DFT results

With ωB97M-V//ωB97X-D3(BJ), we obtain for dissociative ionization of gaseous RuOBr4 into RuBr4 + O⁺ + 2 e⁻ by electron impact (remark: not checked against measurements) a 0 K thermochemical threshold energy of 16.80 eV.